{"compound": "RuRhGaSi", "space_group": "F-43m", "method": "HSE06", "calculated band-gap energy [eV]": 0.00}
{"compound": "La3Sn4", "space_group": "Cmcm", "method": "r²SCAN", "average Bader volume per La atom [Å3]": 25.9, "average Bader volume per Sn atom [Å3]": 35.4}
{"compound": "NaBi3V2O10", "space_group": "P1", "method": "r²SCAN", "stiffness matrix element C44 [GPa]": 29.0, "stiffness matrix element C55 [GPa]": 27.1, "stiffness matrix element C66 [GPa]": 30.9, "stiffness matrix element C14 [GPa]": -1.5, "stiffness matrix element C15 [GPa]": -4.5, "stiffness matrix element C16 [GPa]": -0.9}
{"compound": "Co3PtAl4", "space_group": "P4/mmm", "method": "r²SCAN", "density of states at the Fermi level with spin-orbit coupling [per eV per atom]": 0.22, "E_coh with spin-orbit coupling [eV atom⁻¹]": 4.85}
{"compound": "CsPdTe", "space_group": "C2/m", "method": "r2SCAN+rVV10", "tellurium 5p occupation number per atom": 4.7, "barycentre of the filled part of the Te 5p band referenced to the Fermi energy [eV]": -2.65}
{"compound": "ScCu2Si", "space_group": "Cmcm", "method": "r²SCAN", "average Bader volume per Sc atom [Å3]": 10.8, "average Bader volume per Cu atom [Å3]": 15.2, "average Bader volume per Si atom [Å3]": 16.8}
{"compound": "HfCuGaGe", "space_group": "P4/nmm", "method": "r²SCAN", "average volume per atom [Å3/atom]": 16.1}
{"compound": "HgCrCl2", "space_group": "C2/m", "method": "HSE06", "calculated direct band gap [eV]": 2.89, "calculated E_gap with SO coupling [eV]": 2.72}
{"compound": "GdSc(BO3)2", "space_group": "R-3", "method": "r²SCAN", "gadolinium 5d occupation number per atom": 1.0, "occupied Gd 5d band centre relative to the VBM [eV]": -3.15, "gadolinium 4f occupation number per atom": 7.1, "occupied Gd 4f band centre relative to the VBM [eV]": -2.50, "scandium 3d occupation number per atom": 1.1, "occupied Sc 3d band centre relative to the VBM [eV]": -3.08}
{"compound": "Sc2CSb", "space_group": "R-3m", "method": "r²SCAN", "400–700 nm absorption cross section per volume of a sphere in water in the small-particle limit [μm²/μm³]": 19, "700–1350 nm absorption cross section per volume of a sphere in water in the small-particle limit [μm²/μm³]": 4.1}
{"compound": "BaPdSi4", "space_group": "C2/m", "method": "r²SCAN", "stiffness matrix element C11 [GPa]": 99.9, "stiffness matrix element C12 [GPa]": 47.2, "stiffness matrix element C13 [GPa]": 29.3, "stiffness matrix element C22 [GPa]": 165, "stiffness matrix element C23 [GPa]": 33.4, "stiffness matrix element C33 [GPa]": 119}
{"compound": "MgNi2P2", "space_group": "I4/mmm", "method": "r²SCAN", "shortest P–P bond length [angstrom]": 2.17, "NN Ni–P separation [angstrom]": 2.23, "NN Mg–P separation [angstrom]": 2.91}